DFT results

Co at the Σ5 (210)[001] symmetric tilt grain boundary in fcc Rh, substituting for Rh, 3.1 solute atoms per nm² | DFT (r2SCAN) | shortest cobalt-rhodium distance: 2.31 Å | Bader charge of the Co solute: 0.44 e | change in grain boundary normal expansion with respect to the clean boundary: -0.10 Å | magnetic moment of the Co impurity: 2.13 μ_B